Calculated properties

the surface reaction Mo(N(CH3)2)4(ads) → Mo(CH3NCH2)(N(CH3)2)3(ads) + H(ads) on Mo(110) at a preadsorbed B coverage of 24.0 nm⁻² (in-plane cell area 1.75 nm²) was studied in rev-vdW-DF2 (remark: this method puts whole depositions too far uphill; the search may have missed a lower arrangement of the layer), where its energy change of the surface reaction, each species adsorbed on its own equals -1.02 eV. Within optB88-vdW//rev-vdW-DF2, the reaction CH2NH2* → CH2NH* + H* on Ru(10-11) (remark: not checked against measurements) is found to have an energy change of the surface reaction, each species adsorbed on its own of -0.53 eV.